Simulation summary

HSE06 predicts that AlB2-type ZrB2 in P6/mmm, hexagonal has a lowest ω_opt(Γ) (< 0 if imaginary) of 470.3 cm⁻¹.
PBEsol gives ordered SnP0.5As0.5 in R3m, rhombohedral (remark: doubtful) a static ε_r of 12.5.
DD-r²SCANH predicts that Rb4HClBr2 in P2/m, monoclinic (uniaxial strain ∥ [001]: -2%) has a theoretical electronic band gap of 6.46 eV.
HSE06 gives Lu3BiSb2O6 in C2/m an E_form of -2.38 eV atom⁻¹.
PBEsol gives Nb10CoRh in C2/m, monoclinic an electronic DOS in a window of about ±0.4 eV centered on the Fermi energy of 0.915 states/eV per atom.
r2SCAN gives Sc2HfC2 in Immm (remark: without LO-TO splitting) a maximum zone-center phonon frequency (no LO-TO splitting) of 635 cm⁻¹.
optB88-vdW gives YRhAuCd in Pmmm, orthorhombic an electronic DOS in a window of about ±0.2 eV centered on the Fermi energy of 0.562 states/eV per atom and a Fermi-surface average of v_F of 5.451 10⁵ m/s.
TM predicts that Y2ScSi6 in P6/mmm has an E_form of -0.61 eV atom⁻¹.
PBEsol predicts that Zn4S3Te in P-4m2 (remark: without LO-TO splitting) has a maximum zone-center phonon frequency (no LO-TO splitting) of 312 cm⁻¹.
HSEsol predicts that ZrPtZn in P-62m, hexagonal has an electronic DOS in a window of about ±0.2 eV centered on the Fermi energy of 0.477 states/eV per atom.
PBEsol gives HfTaAg in P4/nmm, tetragonal a room-temperature resistivity of 25.2 uOhm cm.
PBEsol predicts that ordered YHg0.75Zn0.25 in P4/mmm, tetragonal (at p = 8 GPa) (remark: without LO-TO splitting) has a maximum zone-center phonon frequency (no LO-TO splitting) of 176 cm⁻¹.
HSE12 gives BaHfP2O8 in P-3m1 a theoretical lowest direct bandgap of 6.975 eV.
r²SCAN+D3(BJ) predicts that MgSnO3 in P21/m, monoclinic (+3% (001) biaxial strain, out-of-plane dimension fixed) has a strain energy per atom of 15.90 meV/atom and a mean biaxial stress (tension positive) of 5.889 GPa.
SCAN gives HgZnSe2 in Pmc21 (remark: doubtful: it includes the strain energy of another functional's geometry) an E_form of -0.48 eV atom⁻¹.
PBEsol gives Al3BP3As in Pmm2 (+1.5% biaxial strain in the (001) plane, other dimensions held) a strain energy per atom of 5.190 meV/atom and a mean biaxial stress (tension positive) of 2.910 GPa.